Simulation summary

Electron carriers in Ag5 F8 Sc1 in C2 was studied in HSE06 + SOC, where its absolute Seebeck coefficient S(T = 900 K) at doping level N = 1e+18 cm⁻³ equals -557 μV K⁻¹, its absolute Seebeck coefficient S(T = 900 K) at doping level N = 1e+19 cm⁻³ equals -360 μV K⁻¹ and its absolute Seebeck coefficient S(T = 900 K) at doping level N = 1e+20 cm⁻³ equals -174 μV K⁻¹.
P-type carriers in α-Ti3AlC2 was studied in r²SCAN + SOC (remark: The undoped crystal's own electrons and holes change the coefficient by 10 μV/K or more up to 10²¹ per cm³ at 300 K, up to 10²¹ at 600 K and up to 10²¹ at 900 K, and the second set's often at heavier doping and lower temperature too. Those values hang on the overlap, and on giving electrons and holes the same relaxation time. r2SCAN can close a real gap. HSE06 gives these bands no gap), where its absolute Seebeck coefficient S(T = 900 K) at doping level N = 1e+18 cm⁻³ equals 22 μV K⁻¹, its absolute Seebeck coefficient S(T = 900 K) at doping level N = 1e+19 cm⁻³ equals 22 μV K⁻¹, its absolute Seebeck coefficient S(T = 900 K) at doping level N = 1e+20 cm⁻³ equals 22 μV K⁻¹ and its absolute Seebeck coefficient S(T = 900 K) at doping level N = 1e+21 cm⁻³ equals 24 μV K⁻¹.
P-type carriers in Ca1 O6 Pb2 U1 in P21/c was studied in r²SCAN + SOC, where its absolute Seebeck coefficient S(T = 900 K) at doping level N = 1e+18 cm⁻³ equals 741 μV K⁻¹, its absolute Seebeck coefficient S(T = 900 K) at doping level N = 1e+19 cm⁻³ equals 543 μV K⁻¹, its absolute Seebeck coefficient S(T = 900 K) at doping level N = 1e+20 cm⁻³ equals 346 μV K⁻¹ and its absolute Seebeck coefficient S(T = 900 K) at doping level N = 1e+21 cm⁻³ equals 156 μV K⁻¹.
P-type carriers in B7 Tb3 W1 in Cmcm was studied in r²SCAN + SOC (remark: The undoped crystal's own electrons and holes change the coefficient by 10 μV/K or more up to 10²¹ per cm³ at 300 K, up to 10²¹ at 600 K and up to 10²¹ at 900 K, and the second set's often at heavier doping and lower temperature too. Those values, of which some even have their sign reversed, hang on the overlap, and on giving electrons and holes the same relaxation time. r2SCAN can close a real gap. In the DFT code and without spin-orbit coupling, HSE06 gives these bands no gap), where its absolute Seebeck coefficient S(T = 900 K) at doping level N = 1e+18 cm⁻³ equals 0 μV K⁻¹, its absolute Seebeck coefficient S(T = 900 K) at doping level N = 1e+19 cm⁻³ equals 0 μV K⁻¹, its absolute Seebeck coefficient S(T = 900 K) at doping level N = 1e+20 cm⁻³ equals 3 μV K⁻¹ and its absolute Seebeck coefficient S(T = 900 K) at doping level N = 1e+21 cm⁻³ equals 28 μV K⁻¹.